DFT results

| formula | space group | functional | shear modulus [GPa] | Young's modulus of elasticity [GPa] |
|---|---|---|---|---|
| Cu5FeGa2Rh4O13 | P-6m2 | r2SCAN+U | 50 | 137 |